Simulation summary

hybrid DFT (HSE06) gives triclinic Hg2CdZnSeS3 (P1) a calculated energy band gap of 1.26 eV. r²SCAN, from the optical spectrum predicts that cubic AlTi7N8 (Fm-3m) has a plasma frequency ωp of the free electrons of 5.68 eV. r²SCAN+U predicts that tetragonal MoBO4 (I41/amd) has a ΔHf of -2.21 eV atom⁻¹. DFT (r2SCAN) predicts that orthorhombic RhCuSi (Pnma) has a total magnetic moment per atom of 0.00 μ_B/atom. DFT (r2SCAN) predicts that a (001)-oriented monoclinic Li2Ti4O9 surface (P21/m) has a surface formation energy of 0.67 J m⁻². DFT (r2SCAN) gives Sr3Ir2O8 (P21/m) a volume of 14.8 Å³/atom. hybrid DFT (HSE06) predicts that tetragonal CuZn2InS4 (I-4) has a volume of 20.7 Å³/atom. DFT (r2SCAN) predicts that CaSnO3 (R-3) has a total magnetic moment per atom of 0.00 μ_B/atom. DFT (r2SCAN) predicts that a (110)-oriented tetragonal ZrNb9 surface (P4/m) has a surface formation energy of 2.22 J m⁻². DFT (r2SCAN) gives trigonal InPb2 (P-3m1) a bulk modulus B0 of 43 GPa. hybrid DFT (HSE06) gives monoclinic Cs2ZnSnTe4 (C2/c) a calculated smallest direct gap of 1.33 eV. r²SCAN+rVV10 gives a (131)-oriented orthorhombic NaInSb4 surface (F222) (remark: may be polar) a surface formation energy of 0.43 J m⁻². hybrid DFT (HSE06) predicts that rhombohedral Li3Zr4Ni4In3Sn (R3m) has a calculated smallest direct gap of 0.78 eV, a theoretical density of 7.35 g cm⁻³ and a formation energy ΔEcp relative to the most competing phases of 10 meV/atom. DFT (r2SCAN) predicts that trigonal Li2LaScMg2Sb4 (P-3m1) has a rigidity modulus of 30 GPa and a modulus of elasticity of 74 GPa. Boltzmann equation in the hybrid HSE06 gives trigonal Al2Ti2SnSi2O13 (P312) (temperature: 300) an orientationally averaged κph at T = 300 K from the BTE with HSE06 force constants of 14.09 W m-1 K-1, a lowest directional lattice thermal conductivity at 300 K from the Boltzmann transport equation with HSE06 of 10.81 W m-1 K-1, a HSE06 Boltzmann-transport lattice thermal conductivity anisotropy (highest/lowest direction) at 300 K of 1.45, an average phonon broadening relative to mode frequency at 300 K from the BTE with the HSE06 hybrid functional of 1.10 % and an off-diagonal fraction κOD/κL at 300 K from phonon Boltzmann transport at the HSE06 level of 3.00 %. r²SCAN+D4 gives trigonal PtGa2V2Te7 (P3m1) a volume of 27.8 Å³/atom. r²SCANh, of the electrons alone, at long wavelengths gives trigonal Cu2SnSiS4 (P3121) an optical anisotropy Δn of 0.120 and an optical refractive index of 2.713. DFT (r2SCAN) gives a (201)-oriented monoclinic BeIn4Se7 surface (C2) a surface formation energy of 0.41 J m⁻². DFT (r2SCAN) predicts that a (100)-oriented monoclinic Si13As9 surface (P2/m) has a surface formation energy of 0.27 J m⁻². r²SCAN+rVV10 predicts that the (11-21) surface of LiLa3Y3Al3Te2Se12 (P3) has a surface formation energy of 0.72 J m⁻². hybrid DFT (HSE06) gives MgCdZn2Te4 (Pm) (carriers: both) a minimum vertical separation between the two highest valence bands near the VBM (HSE06) of 0.10 eV and a larger of the conduction- and valence-band DOS effective masses from HSE06 of 0.48 m₀. BEEF-vdW gives monoclinic AlTiNbO6 (Pc) a total magnetic moment per atom of 0.00 μ_B/atom. DFT (r2SCAN) predicts that monoclinic Pb6TiO8 (P21) has a calculated energy band gap of 2.33 eV. AMSET without the carriers' screening of phonons (r²SCAN's bands fitted to HSE06's, with spin-orbit coupling) predicts that monoclinic HgSe3 (C2) (temperature: 600, bands: hse06, carriers: electrons, doping: 19) has an AMSET-predicted Seebeck coefficient α at 600 K for 10¹⁹ cm⁻³ electron doping of -459 uV/K, an n-type PF_max at 600 K calculated with AMSET of 12.9 μW/(cm K²), an n-type PF_max at 600 K (AMSET, best axis) of 23.4 μW/(cm K²), an n-type power factor anisotropy at 600 K (AMSET, best-axis peak over worst-axis value at the same doping) of 3.4 and a maximum figure of merit zT under electron doping at 600 K using an assumed lattice thermal conductivity of 0.46. hybrid DFT (HSE06) gives cubic RbBaIn2(PO4)3 (P213) a volume of 14.1 Å³/atom. DFT (r2SCAN) predicts that aluminum antimonide has a largest principal value of the r2SCAN BTE lattice thermal conductivity tensor at 300 K of 61.35 W m-1 K-1. r²SCAN+rVV10 with the gap of HSE06, with independent particles predicts that monoclinic Hg4As6O11 (C2/c) has a 193 nm k value of the film of 1.27 and a refractive index n of the film at 193 nm of 2.05. r²SCAN+D3 predicts that a (0001)-oriented rhombohedral Ge3Se4 surface (R-3m) has a surface formation energy of 0.18 J m⁻². DFT (r2SCAN) predicts that monoclinic CaLaVMoO6 (P21) has a calculated smallest direct gap of 0.24 eV. DFT (r2SCAN) gives trigonal LaPr4Ga (P-3m1) a bulk modulus B0 of 32 GPa. AMSET without the carriers' screening of phonons (r²SCAN's bands fitted to HSE06's, with spin-orbit coupling) predicts that rhombohedral Pt4SnGe3Te4 (R3) (temperature: 300, bands: hse06, carriers: holes, doping: 19) has a μp at 300 K from AMSET of 1156 cm2/V·s, a hole drift mobility along the second-best axis at T = 300 K from AMSET of 1101 cm2/V·s, a polar optical phonon (POP) fraction of intrinsic hole scattering at 300 K of 88 %, an inverse hole lifetime due to polar phonons in the impurity-free crystal at 300 K of 6.1 per ps, a μh (p = 10¹⁹ cm⁻³, 300 K, AMSET) of 728 cm2/V·s and an AMSET electrical conductivity at 300 K for a hole concentration of 10¹⁹ cm⁻³ of 1167 S/cm. r²SCAN0 gives triclinic LuY(BO3)2 (P-1) (remark: without LO-TO splitting) a top zone-centre optical mode of 1451 cm^-1.